DFT results

Within r2SCAN meta-GGA, LaMgCu10 in Pmmm is found to have an average volume per atom of 14.5 Å3/atom. CsSb₂ in C2/m, no. 12 was studied in r2SCAN+SOC, where its spin splitting ΔE_VB equals 0.00 meV, its spin-splitting parameter α of the valence band equals 0.00 eV Å, its CB spin splitting equals 0.00 meV and its conduction-band spin-splitting coefficient α equals 0.00 eV Å. Within r2SCAN shifted to the HSE06 gap, TiBaF₆ in Fm3̄m, no. 225 is found to have a static index of refraction (electronic only) of 1.40, an ε_inf of 1.97, a refractive index n (λ = 589 nm) of 1.42, a ν_d of 54, a photon energy at which the direct absorption coefficient reaches 1 μm⁻¹ of 7.35 eV and a calculated absorption threshold measured from the band-gap energy of 0.14 eV. Within r2SCAN meta-GGA, FeYSi in Pnma, no. 62 is found to have a principal component of the electric field gradient at the yttrium site of 1.42 ×10²¹ V/m², an Y-site field-gradient asymmetry parameter of 0.65, a principal component of the electric field gradient at the iron site of -3.41 ×10²¹ V/m², a Fe-site field-gradient asymmetry parameter of 0.62, a principal component of the electric field gradient at the silicon site of 1.59 ×10²¹ V/m² and a Si-site field-gradient asymmetry parameter of 0.01. Within r2SCAN meta-GGA, GaCo₂Ge₂ in C2/c, no. 15 is found to have a mean Bader basin volume V_Bader of Co of 12.4 Å³, a mean Bader basin volume V_Bader of Ga of 14.1 Å³ and a mean Bader basin volume V_Bader of Ge of 16.2 Å³. FeMgF₆ in P1̄, no. 2 was studied in r2SCAN+U, where its stiffness coefficient c44 equals 52.9 GPa, its stiffness coefficient c55 equals 47.7 GPa, its stiffness coefficient c66 equals 36.5 GPa, its stiffness coefficient c14 equals -22.9 GPa, its stiffness coefficient c15 equals 9.6 GPa and its stiffness coefficient c16 equals 1.8 GPa. Within r2SCAN+rVV10, CrZn₂K₂Se₄ in C2/m, no. 12 is found to have a mean Bader basin volume V_Bader of K of 21.0 Å³, a mean Bader basin volume V_Bader of Zn of 13.8 Å³, a mean Bader basin volume V_Bader of Cr of 14.1 Å³ and a mean Bader basin volume V_Bader of Se of 33.9 Å³. Within r2SCAN+rVV10, NbIn₂Cl₄F₂ in C2/m, no. 12 is found to have an average volume per atom of 23.3 Å3/atom. C₃H₇NO₅ in P2₁/c, no. 14 was studied in r2SCAN+SOC, where its spin splitting ΔE_VB equals 0.00 meV, its spin-splitting parameter α of the valence band equals 0.00 eV Å, its CB spin splitting equals 0.00 meV and its conduction-band spin-splitting coefficient α equals 0.00 eV Å. NiCuNa₂F₇ in Imma, no. 74 was studied in r2SCAN+U, where its energy above the hull (EAH) equals 0.0 meV/atom and its density equals 3.78 g/cc. TaCrLaO₆ in P3̄1c, no. 163 was studied in r2SCAN+U, where its number of electrons in occupied 5d states per La atom equals 1.0, its band center ε_5d − E_VBM of occupied La states equals -3.44 eV, its number of electrons in occupied 4f states per La atom equals 0.2, its band center ε_4f − E_VBM of occupied La states equals -2.32 eV, its number of electrons in occupied 3d states per Cr atom equals 3.9 and its band center ε_3d − E_VBM of occupied Cr states equals -3.14 eV. Within r2SCAN+rVV10, C₁₀H₁₈P₂Pb in C2/c, no. 15 is found to have a formation enthalpy of -0.06 eV per atom. ScGeTe₃ in P2₁/m, no. 11 was studied in r2SCAN+rVV10, where its unsigned quadrupole coupling constant (QCC) of Ge equals 14.1 MHz and its Ge NQR frequency ν_NQR (highest line) equals 2.35 MHz. Within r2SCAN meta-GGA, V₃Hf₂P₂ in C2/m, no. 12 is found to have a minimum V–P interatomic distance of 2.40 Å and a minimum Hf–P interatomic distance of 2.66 Å. PtRh₄V in Cmmm, no. 65 was studied in r2SCAN meta-GGA, where its volume-specific absorption cross-section σ_abs/V of a small sphere in H₂O (400–700 nm) equals 6.4 μm²/μm³ and its volume-specific absorption cross-section σ_abs/V of a small sphere in H₂O (700–1350 nm) equals 1.8 μm²/μm³. Y2CuInS4 in Cmcm was studied in r2SCAN meta-GGA, where its mean net atomic charge of Y from Bader analysis equals 2.01 e, its mean net atomic charge of Cu from Bader analysis equals 0.45 e, its mean net atomic charge of In from Bader analysis equals 0.73 e and its mean net atomic charge of S from Bader analysis equals -1.30 e. Within r2SCAN meta-GGA, ScGdS₃ in Pnma, no. 62 is found to have a Curie–Weiss temperature of -1.3 K. Within r2SCAN meta-GGA, Fe₂MoV₃ in Cmmm, no. 65 is found to have a number of electrons in occupied 3d states per V atom of 3.9, a V 3d-band center vs. E_F (occupied states) of -2.15 eV, a number of electrons in occupied 4d states per Mo atom of 5.5, a Mo 4d-band center vs. E_F (occupied states) of -2.53 eV, a number of electrons in occupied 3d states per Fe atom of 6.7 and a Fe 3d-band center vs. E_F (occupied states) of -2.95 eV. Within r2SCAN meta-GGA, Mo₅WV₂Ta in Cmc2₁, no. 36 is found to have a mean Bader basin volume V_Bader of Ta of 16.2 Å³, a mean Bader basin volume V_Bader of V of 11.1 Å³, a mean Bader basin volume V_Bader of W of 17.9 Å³ and a mean Bader basin volume V_Bader of Mo of 16.4 Å³. Within r2SCAN meta-GGA, Y6SbO12 in R-3 is found to have a number of electrons in occupied 4d states per Y atom of 1.2, an Y 4d-band center vs. E_F (occupied states) of -2.25 eV, a number of electrons in occupied 5s states per Sb atom of 0.7, a Sb 5s-band center vs. E_F (occupied states) of -7.29 eV, a number of electrons in occupied 5p states per Sb atom of 1.1 and a Sb 5p-band center vs. E_F (occupied states) of -4.18 eV. Within r2SCAN meta-GGA, InPd₁₄Ti in P4/mmm, no. 123 is found to have a bulk resistivity times mean free path along the axis where the product is largest of 13.7 ×10⁻¹⁶ Ω m². UCuTlS₃ in Cmcm, no. 63 was studied in r2SCAN meta-GGA, where its electron density-of-states effective mass equals 2.3 m₀, its 300 K effective density of conduction-band states N_C equals 8.6e+19 cm⁻³, its ΔE to next CB (same spin) equals 0.26 eV, its energy separation to the opposite-spin conduction band minimum equals 1.02 eV, its hole effective mass m_h* equals 8.6 m₀ and its m_h* (DOS) equals 10 m₀. SrGeIrO₅ in C2/c, no. 15 was studied in r2SCAN meta-GGA, where its density equals 7.01 g/cc. Within r2SCAN meta-GGA, Pb3O(OH)2I2 in C2/m is found to have a stiffness coefficient c44 of 4.5 GPa, a stiffness coefficient c55 of 5.8 GPa, a stiffness coefficient c66 of 9.7 GPa, a stiffness coefficient c15 of 3.4 GPa, a stiffness coefficient c25 of 1.8 GPa and a stiffness coefficient c35 of -0.1 GPa.